Calculated properties

Compound; Case; Method; Remark; q(E_F = E_VBM), 4H-SiC [e]; Most stable charge state when E_F lies at the CBM of 4H-SiC [e]
interstitial C near the interface of SiO2 on 4H-SiC(1-100); 2.4 Å into the 4H-SiC from interface 1, bonded to 1 C + 2 Si at charge +2, bonded to 1 C + 3 Si at charge -2; r2SCAN; "one site in one model; shallow levels aren't counted; the defect moves or rebonds away from this site; its depth differs with its charge"; 2; -2